tetragonal magnesium zinc selenide MgZnSe2 in P-4m2, lithium on the magnesium site, an ordered alloy
functional: r²SCAN+rVV10 with HSE06 band edges
remark: this method missed its lab check
highest stable charge: 1 e
lowest stable charge: -1 e

luzonite-type Ga3AlAs4, zinc on the gallium site, an ordered alloy
functional: DD-RSH-CAM
remark: this method missed its lab check
highest stable charge: 0.00 e
lowest stable charge: -1 e